Simulation summary

Q: What does LC-ωPBE-D3(BJ)/SMD//B3LYP-D4 give for HF attack on the germanium model cluster GeH2(GeH3)-GeH3 with Ge–Ge bond rupture in aqueous solution (microsolvated by 2 additional H2O, c(etchant) = 1 mol/L, direct path without an adduct) (remark: this method missed its lab check; ωB97M-V's barriers for Ge and SiGe are far above those from measured etch rates)?
A: The Gibbs energy barrier at 25 °C (largest rise from the reactants or any minimum reached first) is 184.3 kJ/mol and the log10 of the Eyring rate per bond in s⁻¹ (25 °C, 1 mol/L of etchant) is -19.5.

Q: What does GGA-PBEsol give for (Na, F) co-substituted perovskite CaTiO3 (1 Na on Ca sites and 1 F on O sites per 8 formula units) (Pm-symmetry configuration, lowest in energy of those found, stress σ = 0, pseudocubic directions with c ≥ b ≥ a) (remark: not checked against measurements; the perovskite cell's tilts and polarity may come from its cation order)?
A: The mean bond angle at the anions that join octahedra is 153.8 degrees and the largest deviation of a cell angle from 90° is 1.0 degrees.

Q: What does HSE06 ΔSCF on r2SCAN+rVV10 geometries give for a surface Zr atom (bonded to 6 O, and to Cl of the adsorbate; 1.7 Å below the adsorbate-free surface's top heavy atom; one of 2 alike) beside intact adsorbed SiCl4 on OH-terminated m-ZrO2(-111) (4.5 bridging OH nm⁻²) (θ = 0.75 nm⁻²) (remark: its lab check passed, but had no case like this; partly dissociated, with a bond stretched by over 18%; its calibration, in a metal, may not carry over; a bond of the surface opens; less sure for a transition metal in a compound)?
A: The core-level Zr 3d5/2 binding energy (from the vacuum level of the adsorbate-free surface, calibrated to one measured line) is 186.32 eV.

Task: estimate the optB88-vdW on rev-vdW-DF2 geometries result for an ordered monolayer of the sulfonic acid C6H6O3S (R-SO3H → RSO3* + ½ H2, R = phenyl) on bare Au(111) (3.43 molecules per nm², 1 per cell) (remark: this kind of calculation missed its lab check; such changes were mostly too negative; noisy by about 0.05 eV; without the herringbone reconstruction).
Answer: change in work function on coating -1.42 eV

Q: What does DD-PBE0 on HSE06 geometries give for F replacing O adjacent to Mg replacing Al in alpha-aluminum oxide (R-3c, rhombohedral) (charge -1, spin 1/2, about C1 symmetry, nucleus: Mg with 1 F at 1.94 Å and 5 O at 1.95 to 2.16 Å, part of the defect, 3.49 Å from the atom with the most spin) (remark: this charge is never the stable one; the isotropic part lacks core polarization)?
A: The isotropic ²⁵Mg hyperfine coupling a is -10.9 MHz and the axial ²⁵Mg hyperfine coupling b (A∥ = a + 2b) is -0.86 MHz.

Q: What does DD-PBE0 give for the F-for-O substitution in amorphous Ga-Zn oxide with 2 Ga to every 1 Zn (at the oxygen site bound to gallium at 1.82 and 1.95 Å and to zinc at 1.98 Å before defect formation) (remark: a learned potential made the glass; not checked against measurements; one site in one model)?
A: The reaction energy of filling the O vacancy (negative if favourable) (from ½F2, charge 0 when empty and +1 when filled, Fermi level at the conduction band minimum) is -3.46 eV and the reaction energy of filling the O vacancy (negative if favourable) (from ½F2, charge +2 when empty and +1 when filled, Fermi level at the conduction band minimum) is -5.33 eV.

Q: What does RPBE//rev-vdW-DF2 give for Al(Me-amd)I adsorbed on Al-terminated Ni2Al3(10-11) (Me-amd: N,N'-dimethylacetamidinate) (remark: the same calculation in rev-vdW-DF2 missed its lab check)?
A: The formation energy (against Al(s), CH4(g), NH3(g), HI(g) and H2(g)) is 2.39 eV.

Q: What does rev-vdW-DF2 give for the band of the skeletal bend at N bonded to two C and Si (mixed with the torsion of CH3 bonded to C; skeletal bend at CH2 bonded to C and N; the lower in wavenumber of 2 such; one mode per cell) at the reacting site before the step O-H* + O-SiH2(NEt2)* → (O)2SiH2* + HNEt2 (earlier: SiH2(NEt2)2 binds at O-H and loses NEt2 as HNEt2) on a-InGaZnO4 surface at a coverage of 6.9 OH/nm² (1.2 nm² supercell) (remark: not checked against measurements; one small patch, and a learned potential made the glass)?
A: The infrared intensity (per cell, field normal to the surface) is 0.3 km/mol.

Task: estimate the HSE result for Tc on Ge's site in rutile GeO2 (P42/mnm) (charge -1, spin 1, about D2h symmetry, nucleus: Ge with 6 O at 1.84 to 1.92 Å, 3.46 Å from the atom with the most spin, mean of 4 alike).
Answer: quadrupole coupling eQVzz/h of ⁷³Ge 24.8 MHz, field-gradient asymmetry η 0.61, net spin on the atom (in its Voronoi cell) 0.005 electrons, net s spin on the atom (in its PAW sphere) 0.003 electrons, net p spin on the atom (in its PAW sphere) 0.002 electrons and net d spin on the atom (in its PAW sphere) 0.001 electrons

Task: estimate the r2SCAN+rVV10 result for a shorted FeCAP made of (111)-oriented Pca21 Hf0.5Zr0.5O2 and Re(0001) electrodes (6 cation planes thick, ordered alloy, hcp Re strained to fit the film, abrupt single-domain model, polarization counted from cubic fluorite, at the interface that the polarization points away from) (remark: not checked against measurements).
Answer: areal density of contacts from the film's O to the electrode's Re 11.0 per nm², shortest length of contacts from the film's O to the electrode's Re 2.03 Å, mean length of contacts from the film's O to the electrode's Re 2.25 Å, areal density of contacts from the film's Hf to the electrode's Re 15.5 per nm², shortest length of contacts from the film's Hf to the electrode's Re 3.06 Å and mean length of contacts from the film's Hf to the electrode's Re 3.46 Å

Q: What does PBEsol ΔSCF on r2SCAN+rVV10 geometries give for a C atom (in a molecule with no bond to the surface; bonded to 2 H, N and C; one of 2 alike) of intact adsorbed tetramethylethylenediamine on α-cristobalite SiO2(101) surface with 4.9 single silanol groups per nm² (θ = 0.61 nm⁻²) (remark: not checked against measurements)?
A: The core-level C 1s binding-energy shift (relative to C bonded to 2 H, N and C in gaseous tmeda) is 0.97 eV.

Q: What does HSE06 (relaxed in HSE06) give for a water molecule added to amorphous gallium–zinc oxide (Ga:Zn = 1:2), either intact or as two hydroxyl groups (mean of near-void sites, EF at the CBM, against H₂O vapour) (remark: a learned potential made the glass; not checked against measurements, and a related check on crystals missed; without dispersion)?
A: The formation energy (charge 0, as two hydroxyls) is -1.12 eV and the formation energy (charge 0, as a whole molecule) is -0.69 eV.

Q: What does ωB97M-V//ωB97X-D3(BJ) give for Cr(CO)5(PF3)(g) dissociating to Cr(CO)4(PF3)(g) and CO(g) (remark: not checked against measurements)?
A: The bond dissociation energy at 0 K is 1.70 eV.

Q: What does PBEsol ΔSCF on HSE06 geometries give for an O atom (bonded to 1 Ge at 1.84 Å and 2 Al at 1.85 to 1.92 Å; 1.8 Å from the defect's centre; 1.5 Å into the amorphous Al2O3 from the interface) at a Ge dangling bond (backed by three Ge) (charge +1; 0.3 Å into the Ge from the interface) in a stack of Al2O3/Ge(001) (remark: atoms' shifts narrowly missed their lab check; one small model of the interface; includes a wider rearrangement of the stack; a final state kept from drawing electrons into an empty level)?
A: The core-level O 1s binding-energy shift (relative to the mean line inside the amorphous Al2O3 without the defect) is 0.02 eV, the initial-state part of the O 1s shift (relative to the mean line inside the amorphous Al2O3 without the defect) is 1.11 eV and the final-state (screening) part of the O 1s shift (relative to the mean line inside the amorphous Al2O3 without the defect) is -1.09 eV.

Task: estimate the r²SCAN result for one N atom captured by the Nb monovacancy in niobium trialuminide (I4/mmm, tetragonal) (N adjacent to 5 Al) (remark: rough, from a coarse k-mesh).
Answer: relaxation volume -0.6 Å³

Q: What does binary-encounter-Bethe (BEB) theory on G0W0 levels//ωB97X-D3(BJ) give for gaseous NbMe (name: methylniobium) (remark: not checked against measurements)?
A: The electron-impact ionization rate coefficient (Maxwellian electrons, kT = 2 eV) is 2e-15 m³/s, the electron-impact ionization rate coefficient (Maxwellian electrons, kT = 3 eV) is 8.9e-15 m³/s, the electron-impact ionization rate coefficient (Maxwellian electrons, kT = 5 eV) is 3.5e-14 m³/s and the electron-impact ionization rate coefficient (Maxwellian electrons, kT = 10 eV) is 1.2e-13 m³/s.

Task: estimate the GGA-PBEsol result for a 2-atom Mg cluster on bare InP(110) (lowest form found, unreacted with the surface) (remark: the same calculation in r2SCAN+rVV10 missed its lab check; the flat form isn't level).
Answer: energy per atom relative to the bulk metal 0.26 eV and binding energy per atom against free atoms (positive if bound) 1.45 eV

Task: estimate the RPBE//rev-vdW-DF2 result for the elementary step O3(ad) → O2(ad) + O(ad) on acac-modified Ir(111) (ligand density 1.9 nm⁻²) (1.61 nm² cell, acac: acetylacetonate) (remark: an adsorbed state may be short-lived; no saddle was found on the path).
Answer: energy of the proposed path's top above the separately adsorbed products 2.15 eV

Task: estimate the r²SCAN result for brittle cleavage parallel to the (110) crystallographic plane of copper dialuminide (I4/mcm, tetragonal) (C16 type, interplanar gap 1.35 Å at the cut, outermost layers holding 1 and 2 Al atoms per cell on the two faces).
Answer: traction (at a rigid opening of 1.05 Å) 13.1 GPa, traction (at a rigid opening of 1.4 Å) 8.43 GPa, traction (at a rigid opening of 1.9 Å) 4.30 GPa, traction (at a rigid opening of 2.6 Å) 2.04 GPa and traction (at a rigid opening of 3.6 Å) 0.60 GPa

Q: What does LDA give for (Na, F) co-substituted perovskite BaZrO3 (1 Na on Ba sites and 1 F on O sites per 8 formula units) (lowest-total-energy arrangement found, relaxed lattice and positions, Amm2, c ≥ b ≥ a pseudocubic, uniform single domain at 0 K, cell held fixed) (remark: the same calculation in r2SCAN+rVV10 missed its lab check; a very soft mode makes the permittivity uncertain along one axis; its symmetry isn't settled)?
A: The lower bound on the mean static permittivity is 55, the lower bound on the static permittivity along a is 59, the lower bound on the static permittivity along b is 59 and the static permittivity along c is 48.8.

Q: What does r2SCAN+rVV10 give for one H2O molecule in amorphous Hf2Si2O5N2 (at one cell's bottleneck, in a ring of 2 Hf, 4 Si, 1 N and 5 O atoms, centred 1.72 Å from the nearest atom of the undisturbed glass, closest contact H to O 1.38 Å, at the transition state) (remark: a learned potential made the glass; for the intact gas, which may also react with the glass)?
A: The harmonic wavenumber of the guest with the glass held still (7th highest mode) is 530 cm-1 and the harmonic wavenumber of the guest with the glass held still (8th highest mode) is 370 cm-1.

Task: estimate the binary-encounter-Bethe (BEB) theory on G0W0 levels//ωB97X-D3(BJ) result for gaseous MoO2(OMe) (name: methoxodioxomolybdenum) (remark: not checked against measurements).
Answer: electron-impact ionization rate coefficient (Maxwellian electrons, kT = 2 eV) 2.3e-16 m³/s, electron-impact ionization rate coefficient (Maxwellian electrons, kT = 3 eV) 2e-15 m³/s, electron-impact ionization rate coefficient (Maxwellian electrons, kT = 5 eV) 1.4e-14 m³/s and electron-impact ionization rate coefficient (Maxwellian electrons, kT = 10 eV) 7.7e-14 m³/s

Q: What does LAK with a full core hole on r2SCAN geometries give for the O atom (of those within 4 Å) whose 1s level changes most at an O vacancy (charge +2) in amorphous In-Ga-Zn oxide (In:Ga:Zn = 1:2:1) (remark: such values missed their lab check; a learned potential made the glass; some sites aren't minima in HSE06; some sites include a lasting rearrangement of the glass)?
A: The centroid of the O K-edge absorption (over 528 to 548 eV, with 1 eV broadening, calibrated to ZnO's measured peak, highest of 34 sites) is 538.96 eV, the scatter (1σ) of the centroid of the O K-edge absorption (over 34 sites) is 0.25 eV, the centroid of the O K-edge absorption (over 528 to 548 eV, with 1 eV broadening, calibrated to ZnO's measured peak, mean over the 6 sites where it's bonded to 2 Ga and 1 Zn) is 538.61 eV, the centroid of the O K-edge absorption (over 528 to 548 eV, with 1 eV broadening, calibrated to ZnO's measured peak, mean over the 3 sites where it's bonded to 2 Ga and 2 Zn) is 538.42 eV, the centroid of the O K-edge absorption (over 528 to 548 eV, with 1 eV broadening, calibrated to ZnO's measured peak, mean over the 3 sites where it's bonded to 3 Ga) is 538.68 eV and the centroid of the O K-edge absorption (over 528 to 548 eV, with 1 eV broadening, calibrated to ZnO's measured peak, mean over the 3 sites where it's bonded to 2 In and 1 Ga) is 538.30 eV.

Q: What does HSE give for Mn replacing Hf in hafnium silicate (I41/amd, tetragonal) (charge -1, spin 2, about C2v symmetry, nucleus: Si with 4 O at 1.63 to 1.64 Å, 3.62 Å from the atom with the most spin, mean of 2 alike) (remark: the isotropic part lacks core polarization)?
A: The principal ²⁹Si hyperfine value (smallest in size) is -1.80 MHz, the principal ²⁹Si hyperfine value (middle in size) is -1.80 MHz and the principal ²⁹Si hyperfine value (largest in size) is -3.07 MHz.